Computed values

PBEsol on r2SCAN+rVV10 geometries gives CaO in the rock-salt structure with Zn occupying 1 of the 16 Ca sites in the cell (space group I4mm, zero stress, pseudocubic axes with a ≤ b ≤ c) (remark: not checked against measurements; functionals give different space groups) an avg. Ca Born effective charge (BEC, aa component) of 2.37 e, an average Z*_bb(Ca) of 2.37 e, a mean calcium Born dynamical charge along c of 2.37 e, an avg. Zn Born effective charge (BEC, aa component) of 2.35 e, an average Z*_bb(Zn) of 2.35 e and a mean zinc Born dynamical charge along c of 2.35 e.
PBEsol on r2SCAN+rVV10 geometries gives perovskite (CaTiO₃)_8 containing 6 Ca-site Ba and 6 Ti-site Hf (one special quasirandom structure, stress-free, space group P1, pseudo-cubic axes ordered a ≤ b ≤ c) (remark: not checked against measurements) an avg. Ca Born effective charge (BEC, aa component) of 2.60 e, an average Z*_bb(Ca) of 2.64 e, a mean calcium Born dynamical charge along c of 2.46 e, an avg. Ba Born effective charge (BEC, aa component) of 2.75 e, an average Z*_bb(Ba) of 2.74 e and a mean barium Born dynamical charge along c of 2.75 e.